First-principles data

compound; system; functional; remark; result
gaseous MoEtCl4; name: tetrachloro(ethyl)molybdenum; binary-encounter-Bethe (BEB) theory on G0W0 levels//ωB97X-D3(BJ); not checked against measurements; "maximum total electron ionization cross section σ_max 25.0 Å²; electron kinetic energy at the ionisation cross-section peak (E_peak) 70 eV"
gaseous MoCp(NH2); name: amido(cyclopentadienyl)molybdenum; binary-encounter-Bethe (BEB) theory on G0W0 levels//ωB97X-D3(BJ); not checked against measurements; "maximum total electron ionization cross section σ_max 22.9 Å²; electron kinetic energy at the ionisation cross-section peak (E_peak) 68 eV"
gaseous GaMe; name: methylgallium; binary-encounter-Bethe (BEB) theory on Hartree-Fock orbitals with an ωB97M-V threshold; this method missed its lab check; maximum total electron ionization cross section σ_max 6.77 Å²
gaseous VCp2; name: bis(cyclopentadienyl)vanadium; binary-encounter-Bethe (BEB) theory on G0W0 levels//ωB97X-D3(BJ); not checked against measurements; "maximum total electron ionization cross section σ_max 29.1 Å²; electron kinetic energy at the ionisation cross-section peak (E_peak) 72 eV"
gaseous SiMe2(NEt2); name: (diethylamido)dimethylsilicon; binary-encounter-Bethe (BEB) theory on G0W0 levels//ωB97X-D3(BJ); this method missed its lab check; maximum total electron ionization cross section σ_max 24.7 Å²
gaseous SbOCl2; name: dichlorooxoantimony; binary-encounter-Bethe (BEB) theory on Hartree-Fock orbitals with an ωB97M-V threshold; this method missed its lab check; maximum total electron ionization cross section σ_max 11.0 Å²
gaseous Ir(NMe2); name: (dimethylamido)iridium; binary-encounter-Bethe (BEB) theory on G0W0 levels//ωB97X-D3(BJ); not checked against measurements; "maximum total electron ionization cross section σ_max 17.3 Å²; electron kinetic energy at the ionisation cross-section peak (E_peak) 68 eV"
gaseous MePO3H2; name: methylphosphonic acid; binary-encounter-Bethe (BEB) theory on Hartree-Fock orbitals with an ωB97M-V threshold; this method missed its lab check; maximum total electron ionization cross section σ_max 9.78 Å²